First-principles data

L10 FeNi [P4/mmm], (110) surface, 3.5 Å film / AM05 / vacuum work function: 4.4 eV
YTaC2 [R-3m], (11-20) surface, 4.9 Å slab / LDA / vacuum work function: 3.8 eV
LiAg [I41/amd], (001) surface, 9.1 Å slab / PBE+D4 / vacuum work function: 3.3 eV
TiTaCoAl3 [Amm2], (010) surface, 3.7 Å slab / r2SCAN / vacuum work function: 3.6 eV
HfZrNbTe6 [Cm], 2D sheet, number of layers: 2 / PBE+D3(BJ) / vacuum work function: 4.7 eV
GeC [R-3m], (11-20) surface, 6.5 Å film / r2SCAN / vacuum work function: 4.8 eV
AsP, neutral vacancy on the P sublattice (V_P) (site 2 of 3) in a sheet, simulation box of 36 atoms / PBE / vacuum work function: 4.6 eV
AgCu2Sn [Pmmn], (100) surface, 4.4 Å slab / PW91 / vacuum work function: 4.5 eV